First-principles data

| Crystal | Space group | System | Theory | Remark | Result |
|---|---|---|---|---|---|
| TaC | Fm-3m, #225 | O randomly substituted for C, 2.9 per 100 lattice sites, or 6% of the C sites | LDA on PBEsol geometries | - | electronic density of states at the Fermi energy, N(E<sub>F</sub>) 0.31 states/(eV atom) |
| TiSi2 | Fddd | free-standing 1.07 nm thick (001) film, with a the shortest axis and c the longest, 5 atomic layers | r2SCAN | magnetic here, unlike the bulk, perhaps spuriously; functionals differ widely on its moments | electronic density of states at the Fermi energy, N(E<sub>F</sub>) 0.389 states/(eV atom) |
| Ir | Fm-3m | randomly placed P atoms on Ir sites, 5.8 per 100 lattice sites | r2SCAN on PBEsol geometries | - | electronic density of states at the Fermi energy, N(E<sub>F</sub>) 0.86 states/(eV atom) |
| Ru | P6<sub>3</sub>/mmc, #194 | unsupported (0001) film with a thickness of 1.71 nm, made, 8 atomic layers, with 7.9 H atoms/nm² adsorbed in an ordered layer on the top face | PBEsol on rescaled r2SCAN geometries | - | Fermi-level DOS normalized per conductor atom 0.897 states/(eV atom) |
| PtSi | Pnma, #62 | unsupported (010) film with a thickness of 0.54 nm, made, 3 atomic layers | PBEsol on rescaled r2SCAN geometries | - | electronic density of states at the Fermi energy, N(E<sub>F</sub>) 0.342 states/(eV atom) |
| Rh | Fm-3m | free-standing 1.21 nm thick (110) film, 9 atomic layers, with 9.8 Cl atoms/nm² adsorbed in an ordered layer on the top face | RPBE on rescaled r2SCAN geometries | functionals differ widely on its moments | Fermi-level DOS normalized per conductor atom 1.62 states/(eV atom) |
| Al<sub>3</sub>Sc | Pm-3m, #221 | isolated [100] nanowire with a diameter of 0.8 nm, made, 12 atoms per repeat, as Al9Sc3 | RPBE on rescaled r2SCAN geometries | - | electronic density of states at the Fermi energy, N(E<sub>F</sub>) 1.01 states/(eV atom) |
| Nb | Im-3m, #229 | unsupported (110) film with a thickness of 3.05 nm, made, 13 atomic layers | PBEsol + non-self-consistent spin-orbit coupling on rescaled r2SCAN geometries | - | electronic density of states at the Fermi energy, N(E<sub>F</sub>) 1.40 states/(eV atom) |
| CuAl<sub>2</sub> | I4/mcm, #140 | isolated [100] nanowire with a diameter of 0.43 nm, made, 6 atoms per repeat, as Al4Cu2 | PBEsol on rescaled r2SCAN geometries | partly reconstructed from the ideal cut | electronic density of states at the Fermi energy, N(E<sub>F</sub>) 0.347 states/(eV atom) |
| Mo | Im-3m, #229 | unsupported (100) film with a thickness of 3 nm, made, 19 atomic layers | RPBE on rescaled r2SCAN geometries | - | electronic density of states at the Fermi energy, N(E<sub>F</sub>) 0.628 states/(eV atom) |
| NiAl | Pm-3m, #221 | unsupported (111) film with a thickness of 1.07 nm, made, 13 atomic layers, both faces Al-terminated, with 7.1 N atoms/nm² adsorbed in an ordered layer on the top face | RPBE on rescaled r2SCAN geometries | - | Fermi-level DOS normalized per conductor atom 0.456 states/(eV atom) |
| RuAl | Pm-3m, #221 | unsupported (100) film with a thickness of 3.13 nm, made, 21 atomic layers, both faces Al-terminated | PBEsol + non-self-consistent spin-orbit coupling on rescaled r2SCAN geometries | - | electronic density of states at the Fermi energy, N(E<sub>F</sub>) 0.702 states/(eV atom) |
| Pt | Fm-3m, #225 | isolated [111] nanowire with a diameter of 0.73 nm, made, 19 atoms per repeat | r2SCAN on rescaled PBEsol geometries | - | electronic density of states at the Fermi energy, N(E<sub>F</sub>) 1.07 states/(eV atom) |
| Al | Fm-3m, #225 | unsupported (111) film with a thickness of 1.84 nm, made, 8 atomic layers | RPBE on rescaled r2SCAN geometries | - | electronic density of states at the Fermi energy, N(E<sub>F</sub>) 0.408 states/(eV atom) |
| Al3Ti | I4/mmm | free-standing 0.46 nm thick (112) film, D022 structure, 2 atomic layers | PBEsol on rescaled r2SCAN geometries | functionals differ widely on its moments | electronic density of states at the Fermi energy, N(E<sub>F</sub>) 0.354 states/(eV atom) |